[r2SCAN] oxygen vacancy with 2 incorporated fluorine atoms near the interface of amorphous HfO2 on amorphous SiO2, distance from interface 1 into the amorphous HfO2: 1.2 Å (remark: one site in one model; a nearby site is lower; a lower state of another sort isn't counted; a lower structure may be missing; includes a wider rearrangement of the stack; not checked against measurements): Eb (positive = bound) vs. 2 isolated interstitial F atoms 4.7 Å into a-HfO2, EF at the VBM of a-HfO2 = 2.62 eV